Computed values

a free-standing (001) film of 6 cation layers cut from tetragonal (P42/nmc) Hf0.5Zr0.5O2, indexed on a 3.6 × 3.6 × 5.2 Å cell, Hf and Zr in alternate planes, 2×1 cell, bare by HSE06 on r2SCAN+rVV10 geometries (remark: not checked against measurements; it may have no barrier to the lower form; only metastable; the k-mesh can miss a band edge) → E_vac − E_VBM averaged over both surfaces 8.34 eV, electron affinity E_vac − EC (avg. of both sides) 3.15 eV, calculated Eg (counting any surface states) 5.19 eV
substrate-free ZrO2 film 5 cation layers thick, cut parallel to the (100) plane of the monoclinic P21/c crystal, clean slab by one-shot HSE06 on r2SCAN+rVV10 orbitals and geometries (remark: not checked against measurements; the k-mesh can miss a band edge) → IP (surface with the higher vacuum level) 8.22 eV, ionisation energy I measured to the lower of the slab's two vacuum levels 7.95 eV, higher-vacuum-level-side electron affinity 3.07 eV, electron affinity χ at the face with the lower vacuum level 2.81 eV, calculated Eg (counting any surface states) 5.14 eV